DFT results

## cubic Nb in Im-3m, unsupported 0.94-nm-thick nanosheet with (110) faces, made, 4 atomic layers
RPBE on rescaled r²SCAN geometries results
remark: this method missed its lab check on elements' work functions
WF: 4.37 eV

## coherent epitaxial Ta film on Zr(0001), 1 monolayer
r²SCAN+rVV10 results
remark: the slab's magnetism may be an artefact
workfunction: 4.55 eV
min. distance, first deposited layer to substrate zirconium atoms: 2.93 Å
top-layer spin magnetic moment per atom (Hirshfeld, absolute value): 0.37 μB
Ed − EF of the surface layer: 0.84 eV

## coherent epitaxial Mo film on Ta(110), 1 monolayer
r²SCAN+rVV10 results
workfunction: 4.53 eV
min. distance, first deposited layer to substrate tantalum atoms: 2.64 Å
net atomic charge from Bader analysis, per first-layer atom: -0.30 e
top-layer spin magnetic moment per atom (Hirshfeld, absolute value): 0.00 μB
Ed − EF of the surface layer: 0.21 eV

## bare (111) face of copper, inhibitor layer of methanesulfonic acid (bound by MeSO3H → CH3SO3* + ½ H2), 1.48 nm² cell, 0.7 molecules per nm²
r²SCAN+rVV10 results
work function (WF): 4.27 eV